DFT results

Q: What does r2SCAN give for Pt12MnTi3 (space group Im-3m)?
A: The elastic stiffness constant C44 is 139.3 GPa, the highest spin moment of any atom is 4.324 μ_B, the Hill-averaged Poisson ratio is 0.307, the longitudinal sound velocity vl (polycrystalline) is 4.761 km s⁻¹, the transverse sound velocity vt of the polycrystalline aggregate is 2.512 km s⁻¹ and the Debye temperature from elastic constants is 338.8 K.

Task: estimate the PET-OMat-S (machine-learned potential) result for InCoMn (space group I4mm).
Answer: elastic stiffness constant C44 77.52 GPa, Hill-averaged Poisson ratio 0.298, longitudinal sound velocity vl (polycrystalline) 4.595 km s⁻¹, transverse sound velocity vt of the polycrystalline aggregate 2.466 km s⁻¹ and Debye temperature from elastic constants 332.1 K

Task: estimate the MACE-MPA-0 (machine-learned potential) result for HfScMg (space group I4mm).
Answer: elastic stiffness constant C44 59.04 GPa, Hill-averaged Poisson ratio 0.253, longitudinal sound velocity vl (polycrystalline) 4.349 km s⁻¹, transverse sound velocity vt of the polycrystalline aggregate 2.502 km s⁻¹ and Debye temperature from elastic constants 291.7 K

Task: estimate the SevenNet-l3i5+D3(BJ) (machine-learned potential) result for Be2CdMgTe4 (space group P3m1).
Answer: elastic stiffness constant C44 11.24 GPa, Hill-averaged Poisson ratio 0.335, longitudinal sound velocity vl (polycrystalline) 3.459 km s⁻¹, transverse sound velocity vt of the polycrystalline aggregate 1.722 km s⁻¹ and Debye temperature from elastic constants 189.8 K

Q: What does PET-OMat-S (machine-learned potential) give for NiV (space group P4/mmm)?
A: The elastic stiffness constant C44 is 124.1 GPa, the Hill-averaged Poisson ratio is 0.304, the longitudinal sound velocity vl (polycrystalline) is 6.347 km s⁻¹, the transverse sound velocity vt of the polycrystalline aggregate is 3.365 km s⁻¹ and the Debye temperature from elastic constants is 491.0 K.

Task: estimate the PET-MAD-S 1.6 (machine-learned potential) result for CdPdY (space group P-62m).
Answer: elastic stiffness constant C44 39.19 GPa, Hill-averaged Poisson ratio 0.359, longitudinal sound velocity vl (polycrystalline) 3.733 km s⁻¹, transverse sound velocity vt of the polycrystalline aggregate 1.752 km s⁻¹ and Debye temperature from elastic constants 210.7 K

Q: What does SevenNet-l3i5+D3(BJ) (machine-learned potential) give for Ca6SO2F6 (space group P-31m)?
A: The elastic stiffness constant C44 is 50.71 GPa and the Hill-averaged Poisson ratio is 0.264.

Q: What does PET-OMat-S (machine-learned potential) give for Al3ZnCo4 (space group P4/mmm)?
A: The elastic stiffness constant C44 is 135.9 GPa, the Hill-averaged Poisson ratio is 0.248, the longitudinal sound velocity vl (polycrystalline) is 6.759 km s⁻¹, the transverse sound velocity vt of the polycrystalline aggregate is 3.914 km s⁻¹ and the Debye temperature from elastic constants is 570.5 K.